With HSE, we obtain for CoPt3Cu3Ni (C2) (remark: doubtful: it includes the strain energy of another functional's geometry) a CoPt3Ni4–CoPt3Cu4 mixing energy (Imm2 endmembers as reference) of 6.621 meV per atom.